Within r²SCAN+rVV10//rev-vdW-DF2, the reaction Mo((CH3)3CN)2(N(CH3)2)2* + H* → Mo((CH3)3CN)2(N(CH3)2)* + HN(CH3)2* on Si-terminated Mo3Si(110) (remark: the same calculation in rev-vdW-DF2 missed its lab check; a lower path, on which other bonds change too, may exist) is found to have an activation barrier from reactants adsorbed at infinite separation of 1.41 eV. migration of sulfur in the plane of the coincidence interface between Cu(111) and the N-terminated (111) face of TiN (commensurate 4:3 interface supercell, rotated 30°, TiN strained -2.4%/-2.4%) was studied in DFT (PBEsol) (remark: the same calculation in r2SCAN missed its lab check; an idealized interface), where its ΔE_sub of S relative to the most stable S state there equals 0.00 eV and its relative stability of the S_Cu–V_Cu pair (energy above the most stable S state there) equals 0.07 eV. Within DFT (PBEsol), the band of the bend of GeH bonded to three Si (2 modes per cell) at the reacting site after the step H2O(g) → OH* + H* (at the two atoms of one dimer (bare Si and bare Ge)) on otherwise H-covered Si(001)-2×1 (2.4 nm² cell) (remark: the product may have lower forms) is found to have a harmonic band position averaged over modes with intensities as weights of 536 cm⁻¹. the reaction [Ce(HSO4)(H2O)8]³⁺ = [Ce(SO4)(H2O)7]²⁺ + H2O + H⁺ in water (ligand, in any protonation state: sulfate) was studied in LC-ωPBE-D3(BJ)/SMD//B3LYP-D4 with no outer waters and a literature proton hydration energy (remark: the same calculation in ωB97M-V/SMD missed its lab check; the method's mean absolute error on like measurements is 4.1 log units), where its pKa (25 °C) equals -13.2. *Ta(NH3)I5 → *Ta(NH2)(HI)I4 on ε-TaN(10-11) (N-terminated) was studied in harmonic transition-state theory on r²SCAN+rVV10//rev-vdW-DF2 (remark: the same calculation in rev-vdW-DF2 missed its lab check on barriers; the path may rise further; only an estimate, as no saddle converged; further bonds break past the saddle), where its log10 k_f(200 °C) in s⁻¹ equals -0.4, its log10 k_f(300 °C) in s⁻¹ equals 2.2 and its log10 k_f(400 °C) in s⁻¹ equals 4.1. The O atom (of those within 4 Å) whose 1s level changes most at an O vacancy (charge +2) in a-InGaO (In:Ga = 1:2) was studied in r²SCAN ΔSCF (remark: not checked against measurements; a learned potential made the glass; some sites include a lasting rearrangement of the glass), where its 1σ width of the O 1s core-level shift (CLS) distribution for 37 sites equals 0.42 eV. Be on Si's site in ZrSiO4 (I41/amd) was studied in HSE06 hybrid DFT, where its nearest-neighbor Be-O distance (charge state -1) equals 1.61 angstrom, its Be dopant offset from the lattice site at q = -1 equals 0.16 angstrom, its nearest-neighbor Be-O distance (charge state -2) equals 1.64 angstrom and its Be dopant offset from the lattice site at q = -2 equals 0.01 angstrom. The band of the scissor of NH2 bonded to Hf and N (mixed with the scissor of NH2 bonded to Hf and Si; one mode per cell) at the reacting site after the step N-HfCl3* + N2H4 → N-HfCl2(NHNH2)* + HCl (earlier: HfCl4 binds at N-H and loses Cl as HCl) on β-Si3N4(0001) with 6.0 NH2 and 6.0 NH per nm² (1.5 nm² cell) was studied in r²SCAN+rVV10 (remark: such values missed their lab check in r2SCAN+rVV10; the product may have lower forms), where its harmonic vibrational frequency equals 1622 cm⁻¹ and its harmonic frequency of the deuterated isotopologue (D replacing H) equals 1195 cm⁻¹. Within rev-vdW-DF2, the Ru(0001) surface step HCOOH(a) → COOH(a) + H(a) (1.9 MeCp/nm² preadsorbed) (simulation cell of 1.59 nm² in the surface plane) (remark: this method missed its lab check on clean surfaces' barriers; any barrier to entering the layer is left out) is found to have an E_TS relative to the gas-phase reactant of -0.59 eV. heavily Sb-doped In2O3 (Ia-3) with 3.12% substitution on the In sublattice (9.5×10²⁰ cm⁻³) (periodic supercell, dopant charge state q = 0, site next to 6 O, undoped r2SCAN cell parameters, site point group -3, SOC not included) was studied in HSE06 on r²SCAN geometries (remark: not checked against measurements; another form is close in energy, and other methods may prefer it), where its free electrons per dopant equals 2. Al at the Ge position in α-quartz germanium dioxide (P3121) (μ_tot(q = +1) = 2 μB, μ_tot(q = 0) = 1 μB, q = 0 in a metastable atomic configuration) was studied in DD-r²SCAN (remark: the carrier changes its orbital on the way; from an extrapolated curve; such barriers missed their lab check, and real ones can be far lower), where its classical electron-capture energy barrier from the crossing of the configuration-coordinate curves, initial charge +1 equals 2.21 eV and its classical hole trapping barrier from configuration-coordinate potential energy curves, defect charge 0 before capture equals 0.04 eV. A surface F atom (bonded to Si, and to Hf of the adsorbate; level with the adsorbate-free surface's top heavy atom) beside intact adsorbed Hf(NEtMe)4 on α-cristobalite SiO2(101) with 4.9 F per nm² (coverage 0.61 per nm²) was studied in r²SCAN on r²SCAN+rVV10 geometries, where its F Bader charge (ground state) equals -0.84 e and its q_Bader(F) with the core hole (hole charge included) equals -0.07 e. Y at the Zn position in MgSe8Zn7 (F-43m) (ordered alloy, 4-fold Se-coordinated 4b site, mean host bond length 2.47 Å, optimal growth conditions for incorporation on this site, μ(Y) = -2.95 eV and μ(Zn) = 0 eV with respect to the elements) was studied in r²SCAN with HSE06 band edges (remark: not checked against measurements), where its charge-state +1 formation energy (E_F at the VB maximum) equals -0.35 eV, its charge-state -1 formation energy (E_F at the VB maximum) equals 5.22 eV and its defect formation energy with E_F halfway between the VBM and CBM equals 0.90 eV. Within PW6B95-D3(BJ)//ωB97X-D3(BJ), the vapor-phase conversion of WOF4 and SiH(CH3)3 into WH(O)F3 and SiF(CH3)3 by exchange of ligands (remark: not checked against measurements) is found to have a ΔH_r(T = 298 K) of -20.7 kJ/mol. the gas-phase dissociative ionization e⁻ + GaCl(NMe2)2 → GaCl(NMe2) + NMe2⁺ (rearranged) + 2 e⁻ was studied in ωB97M-V//ωB97X-D3(BJ) (remark: not checked against measurements), where its E_th (thermochemical, 0 K) equals 8.86 eV. Within ωB97M-V/SMD//B3LYP-D4 with 12 explicit outer waters, [Hg(C2HO4)(H2O)5]⁺(aq) (octahedral, singlet, ligand bound by 1 carboxyl O, protonated at carboxyl O; ligand, in any protonation state: oxalate) is found to have a total outer-water charge (IAO) of 0.51 e.